DFT results

crystal, space group, case, method, remark, formation energy E_f [eV]
CuAlTe2, P-3m1, "neutral Cu vacancy, 36-atom cell, from the pure elements", PET-OMat-S (machine-learned potential), -, -0.5
As₃Ga₂In, No. 1, "neutral missing Ga atom (site 3 of 4), 24-atom cell, chemical potentials of the pure elements", DFT (LDA), doubtful, 3.0
ordered MgTe₀.₂₅Se₀.₇₅, No. 160, "neutral missing Se atom (site 2 of 3), biaxial ε∥ = -3%, (0001) plane in the ordered lattice's basis, cell size 32 atoms, μi at pure-element values", AM05, -, 4.0
InGaSeTe, -, "neutral Se vacancy in a sheet, 36-atom cell, from the pure elements", PET-OMAD-S (machine-learned potential), -, 3.0